First-principles data

Within r2SCAN+rVV10, the reaction N2H4 → NHNH2* + H* (dissociative adsorption) on anatase TiO₂(101), bare (1.16 nm² supercell) is found to have a final length of the H-O bond formed in the reaction of 0.98 Å and a final length of the N-Ti bond formed in the reaction of 2.00 Å.
The band of the O-H stretch of OH bonded to Ru and Si (one mode per cell) at the reacting site before the step O-Ru(C5H5)* + HCOOH → O-Ru(O2CH)* + CpH (earlier: RuCp2 binds at O-H and loses Cp as CpH) on SiO₂(101) (α-cristobalite, 4.9 single silanols/nm²) (cell area 1.6 nm²) was studied in rev-vdW-DF2 (remark: not checked against measurements), where its absolute IR intensity A per cell (E-field perpendicular to the surface) equals 6.5 km/mol.
A Ga atom (with a share of the trapped electrons; neighbours O at 1.91, 1.91 and 1.94 Å; nearest metal Ga at 2.45 Å; 1.66 Å from the defect) at an O vacancy holding one H (charge -1; as H on metal; the missing O was bonded to 3 Ga; nearest metals Ga at 1.5 Å, Ga at 1.7 Å, Ga at 2.0 Å, Ga at 3.1 Å and Ga at 3.3 Å) in Ga₂O₃ in the amorphous state was studied in HSE06 on r2SCAN geometries (remark: such values missed their lab check; a learned potential made the glass; metals trap two of the electrons), where its nuclear quadrupole coupling constant C_Q of ⁷¹Ga equals -24.5 MHz and its electric field gradient asymmetry parameter equals 0.49.
the transition state of the gas-phase ligand exchange Rh(EtCp)(cod) + AlCl3 → Rh(cod)Cl + Al(EtCp)Cl2 (singlet path, step 1 of 2; cod: 1,5-cyclooctadiene) was studied in ωB97X-D3(BJ), where its length of the Rh–C bond that is cleaved in the reaction equals 2.23 Å, its MBO of the Rh–C bond that breaks in the reaction equals 1.14, its length of the Al–Cl bond that is cleaved in the reaction equals 2.15 Å, its MBO of the Al–Cl bond that breaks in the reaction equals 0.96, its r_Rh–Cl (bond formed during the reaction) equals 3.31 Å and its Mayer bond order of the Rh–Cl bond formed in the reaction equals 0.10.
Within ωB97M-V/C-PCM//B3LYP-D4, the aqueous oxidation of the Si-Si bond of SiH2F-SiH3 (a cluster model of silicon) by H2SO5 (3 further explicit waters, etchant at 1 mol/L, its parts already together, multistep oxidation) (remark: this method missed its lab check) is found to have a ΔG_RC relative to isolated reactants (T = 25 °C) of 30.4 kJ/mol, a Gibbs free energy of the first transition state (Si-O bond formation and H transfer) relative to the separated reactants at 25 °C of 97.7 kJ/mol, a ΔG of the adduct intermediate with respect to the separate reactants at 25 °C of 83.0 kJ/mol, a ΔG(TS2) vs. separated reactants (Si–O forming, Si–Si and O–O breaking, 2 H transfers, 25 °C) of 103.6 kJ/mol and a free energy of the product complex with respect to the isolated reactants at 25 °C of -514.0 kJ/mol.
Within r2SCAN with semicore states, an In atom (bonded to 6 O at 2.12 to 2.30 Å) in amorphous InZnO_x (In/Zn = 5/1) (quenched, defect-free, sample ID 6) (remark: such values missed their lab check, which had only other elements; a learned potential made the glass) is found to have a quadrupole coupling constant C_Q of ¹¹⁵In of 142 MHz.
Within r2SCAN+rVV10, a short-circuited Ru(0001)/HfO₂(111)/Ru(0001) capacitor with a polar Pca2_1 film (6 cation planes thick, hcp Ru strained to fit the film, abrupt single-domain model, polarization counted from cubic fluorite, with 1/2 N added for each outermost cation at its top interface, polarized away from the top interface) (remark: the same calculation in HSE06 missed its lab check) is found to have an electron barrier Φ_e at the interface with negative bound polarization charge of 2.48 eV, an electron barrier height for polarization directed toward the interface of 2.31 eV, a depth of the valence-band maximum below the electrode Fermi level (P away from the interface) of 2.45 eV and a p-type Schottky barrier with polarisation pointing towards the interface of 2.62 eV.
The reaction C2H5* + H* → C2H6(g) (recombinative desorption) at two neighbouring top atoms (In-C2H5 and In-H) on otherwise hydrogen-covered InN(0001) surface (75% H coverage of the top-layer atoms, lateral cell area 1.30 nm²) was studied in RPBE//r2SCAN+rVV10 (remark: not checked against measurements; its electronic state is in doubt), where its net reaction energy to the desorbed, separated products equals -0.31 eV, its ΔE_r to the adsorbed product state, prior to desorption equals -0.10 eV and its desorption energy of the gaseous product equals -0.21 eV.
The (F_{O}–Y_{Hf}) defect complex in monoclinic HfO₂ (net charge 0, at the O lattice position having 3 Hf atoms 2.04 to 2.14 Å away) was studied in DFT (r2SCAN) (remark: such values missed their lab check, which had only other elements; the frozen core may make Hf's shifts 10 to 20% too large), where its Hf 4f E_B(defective) − E_B(pristine) in the initial-state picture for an atom 2.8 Å from the defect centre equals 0.23 eV and its Hf 4f E_B(defective) − E_B(pristine) in the initial-state picture for an atom 3.1 Å from the defect centre equals 0.25 eV.
an O vacancy near the interface of an amorphous Al₂O₃ layer on a WSe₂ monolayer (1.7 Å into the amorphous Al2O3 from interface 1, total charge 0, reaction: the O vacancy + H2 → 2 H on its cations) was studied in RPBE (remark: one path at one site in one model; may include a change elsewhere in the stack; not checked against measurements), where its energy of the reaction-path starting point relative to the neutral site and H₂ at infinite separation equals 0.81 eV, its ΔE_TS vs. neutral site + H₂(g) equals 1.68 eV and its energy of the final state with respect to the neutral site plus free H₂ equals -0.04 eV.
Hᵢ in 2H-MoS₂ (P6₃/mmc, hexagonal) (spin-polarized, total moment 0 μB at charge state +1 and 1 μB at charge state 0) was studied in DD-r2SCAN (remark: such values missed their lab check), where its reorganization energy in charge state +1, from the optimized geometry of charge state 0 equals 0.65 eV.
extra O atom at an interstitial site near the amorphous La₂O₃/amorphous SiO₂ interface (site in a-La₂O₃ at 1.8 Å from interface no. 1, coordinated by 4 La in the +2 state and by 4 La in the -2 state) was studied in HISS (remark: one site in one model; shallow levels aren't counted; includes a wider rearrangement of the stack; the defect moves or rebonds away from this site; its depth differs with its charge), where its most stable defect charge state with the Fermi energy at the amorphous La₂O₃ valence-band edge equals 2 e and its defect charge state with the Fermi level at the conduction band edge of amorphous La₂O₃ equals -2 e.
Within PBEsol + harmonic transition-state theory on rescaled r2SCAN geometries and vibrations, interstitial P diffusion in MoSi₂ (I4/mmm, tetragonal) (P kicks out Si and occupies its site en route, parallel to [001], the direction of fastest transport, in 1 bar P2, dilute-solution approximation, ignoring compound precipitation) (remark: not checked against measurements) is found to have a log₁₀ of the permeability Φ (atoms m⁻¹ s⁻¹) at 100 °C of -58.9, a log₁₀ of the permeability Φ (atoms m⁻¹ s⁻¹) at 400 °C of -24.5 and a log₁₀ of the permeability Φ (atoms m⁻¹ s⁻¹) at 800 °C of -8.4.
Within hybrid DFT (HSE06), F_{Se} in orthorhombic Sb₂Se₃ (Wyckoff position 4c, coordinated by 3 Sb at an average distance of 2.87 Å) (remark: this method missed its lab check) is found to have an E(-/+) - E_VBM of 1.19 eV and an E_CBM - E(-/+) of 0.25 eV.
Within HSE06 on r2SCAN geometries, an extra Y atom in amorphous SiBCN with 8% H (mean over cells' lowest sites) (remark: not checked against measurements; the glass is a bond-switching model; the guest binds to a flaw of the glass in some cells; a charge between them is left out, as it didn't stay on the guest) is found to have an E(+/3+) - E_VBM of 0.71 eV.
Within r2SCAN+rVV10, HfO₂ with the monoclinic P21/c structure, Sc acceptors on 6.25% of the cation sublattice, O-site vacancies (1.56%) providing charge compensation (in-plane lattice fixed to the polar phase's (001) plane at +2% biaxial strain, most stable orientation of this phase, one Hf₃₀Sc₂O₆₃ special quasirandom structure) is found to have a mean bond length at Hf sites of 2.121 Å.
Within PBE0-D3(BJ)//ωB97X-D3(BJ), the reactant complex of the gas-phase protolysis HfF4 + (CH3)3CNH2 → Hf((CH3)3CNH)F3 + HF (singlet) (remark: not checked against measurements) is found to have an enthalpy relative to the separated reactants at 298 K of -108.4 kJ/mol.
the Au(001)/wz-Al₀.₆₇Sc₀.₃₃N(0001)/Au(001) heterostructure under short-circuit conditions (single-domain film of 8 cation layers, minority cations ordered in zigzag chains, sharp interfaces, fcc Au electrodes strained to the film lattice) was studied in LDA on r2SCAN+rVV10 geometries (remark: the same calculation in HSE06 missed its lab check), where its electron barrier Φ_e at the interface with negative bound polarization charge equals 1.66 eV, its electron barrier height for polarization directed toward the interface equals 1.09 eV, its depth of the valence-band maximum below the electrode Fermi level (P away from the interface) equals 0.89 eV and its p-type Schottky barrier with polarisation pointing towards the interface equals 1.47 eV.
Within HSE06 on r2SCAN geometries, an O atom (neighbours Zn at 2.06 Å (which has 4 O), In at 2.16 Å (5 O), In at 2.21 Å (3 O), In at 2.22 Å (5 O); 3.08 Å from the defect) at an O vacancy holding one H (charge 0; as H on metal; the missing O was bonded to 2 In and 1 Ga; nearest metals Ga at 1.9 Å, In at 2.3 Å, In at 2.4 Å, In at 2.9 Å and Ga at 3.2 Å) in low-density a-InGaZnO₄ model with ρ = 5.24 g·cm⁻³ (remark: a learned potential made the glass; this form is never the stable one in HSE06) is found to have an integrated s spin density within the atom's PAW sphere of 0.015 electrons and a p-orbital spin population in the atom's PAW sphere of 0.075 electrons.
gaseous BCl2OH was studied in ωB97X-D3(BJ), where its electric dipole moment equals 1.81 D.
Within ωB97X-D3(BJ), a ligand-exchange intermediate for ReF₆(g) + TiCl₄(g) → ReClF₅(g) + TiCl₃F(g) (2S+1 = 2, both reacting bonds (old and new) present) is found to have an entropy with respect to the infinitely separated reactants (298 K, 1 bar) of -152.9 J/(mol K), a net Hirshfeld charge on the first reactant moiety of -0.10 e and a net spin population on the first reactant fragment of 0.99.
Within binary-encounter-Bethe (BEB) theory on G0W0 levels//ωB97X-D3(BJ), gaseous SnBr2 (name: tin dibromide) (remark: not checked against measurements) is found to have a total EI cross section (10 eV) of 0.0607 Å², a total EI cross section (12 eV) of 1.17 Å², a total EI cross section (15 eV) of 3.80 Å², a total EI cross section (20 eV) of 7.32 Å², a total EI cross section (30 eV) of 11.2 Å² and a total EI cross section (50 eV) of 13.3 Å².
An O atom (neighbours Ga at 1.82 Å (which has 4 O), Ga at 1.96 Å (3 O), In at 2.10 Å (5 O); 2.35 Å from the defect) at an O vacancy (charge 0; the missing O was bonded to 1 In and 2 Ga; nearest metals Ga at 1.5 Å, In at 1.9 Å, Ga at 2.4 Å, In at 3.2 Å and Ga at 3.6 Å) in amorphous In-Ga oxide (In:Ga = 1:2) was studied in LAK on r2SCAN geometries (remark: such values missed their lab check; a learned potential made the glass), where its ¹⁷O quadrupole coupling constant (C_Q) equals 4.48 MHz and its electric field gradient asymmetry parameter equals 0.27.
Within hybrid DFT (HSE06), interstitial H near the interface of SiO2 on relaxed Si0.25Ge0.75(001) (on the amorphous SiO₂ side of interface 2 at 1.0 Å, 1 Ge + 1 Si neighbours in the +1 state and 1 Si in the -1 state) (remark: one site in one model; its depth differs with its charge; this method missed its lab check) is found to have a disproportionation energy U_eff for 2 D^q → D^(q+1) + D^(q−1), q = 0 of -0.15 eV.